Simulation summary

We ran r²SCAN on Ag5Li3 (P4/mmm) (at 12 GPa) (remark: doubtful) and found that its a-axis length is 2.873 Å and its c is 14.05 Å.

We ran HSE06 on Cd1 In4 La4 Mg4 Zn3 (P-43m, No. 215) and found that its E_form is -0.39 eV/atom.

When Ba2 Bi1 Hg1 Sb1 (Cmc21, No. 36) (+1.5% (001) biaxial strain, out-of-plane dimension fixed) is calculated with SevenNet-l3i5 (machine-learned potential), the strain energy E_s is 2.967 meV atom⁻¹ and the mean in-plane normal stress in the tension-positive convention is 0.747 GPa.

We ran HSE06+D3 on C8H8N18O8 (P-1, No. 2) (+2% (001) biaxial strain, out-of-plane dimension fixed) and found that its calculated minimum vertical band gap is 3.032 eV, its strain energy E_s is 0.499 meV atom⁻¹ and its mean in-plane normal stress in the tension-positive convention is 0.824 GPa.

We ran SCC-DFTB+LJ (tight binding) on C9H5N (P-1, No. 2) (at p = 2 GPa) (remark: doubtful) and found that its electron band mass is 9.14 m_e.

When Ge1 Mg6 O8 (Fm-3m, No. 225) (biaxially strained by +1.6% in the (001) plane) is calculated with r²SCAN+rVV10, the calculated minimum vertical band gap is 4.967 eV.

We ran RS-DDH on Mg1 O4 Sr1 (C2, No. 5) and found that its calculated minimum vertical band gap is 6.593 eV and its median energy of optical excitations is 13.13 eV.

When Li1 O2 Ta1 (P3m1, No. 156) (P3m1 ordering, 38% unlike pairs) is calculated with MACE-MPA-0 (machine-learned potential), the largest normal-mode wavenumber at the simulation cell's Brillouin-zone center is 633.0 1/cm and the energy per atom referenced to the P63/mmc atomic arrangement is 184.6 meV atom⁻¹.

When AgAl3In2Se8 (P-4) is calculated with r²SCAN, the calculated energy band gap is 1.08 eV.

When Hg1 Pb1 Te2 (P4/mmm, No. 123) is calculated with HSE06, the calculated energy band gap is 0.00 eV.

We ran PBEsol+U+SOC on Co1 Cr1 O6 Y2 (R-3, No. 148) and found that its calculated energy band gap is 0.49 eV.

We ran MACE-MPA-0 (machine-learned potential) on NbMo8 (I4/mmm) (-1% biaxial strain in the (001) plane) and found that its mean atomic volume is 15.8 Å³ per atom.

When Ac1 La1 Se1 Te3 Tl2 (C2/m, No. 12) (biaxially strained by +1% in the (001) plane) is calculated with HSE06, the calculated minimum vertical band gap is 2.084 eV, the m_h* (harmonic average over directions) is 0.291 m_e, the strain energy E_s is 1.152 meV atom⁻¹ and the mean in-plane normal stress in the tension-positive convention is 0.480 GPa.

We ran r²SCAN+D3(BJ) on C12H8AgN5S3 (C2, No. 5) and found that its density is 1.938 g cm⁻³, its average nearest-neighbor distance is 1.264 Å, its a-axis length is 29.54 Å, its unit-cell parameter b is 5.818 Å, its c is 4.272 Å and its angle β between the conventional lattice vectors a and c is 95.92 °.

We ran PBEsol on Ta3NbRu2 (P-1) and found that its bulk modulus K is 241 GPa.

We ran HSE06 on La2CdZnBi2O2 (P-4m2) and found that its calculated energy band gap is 0.81 eV.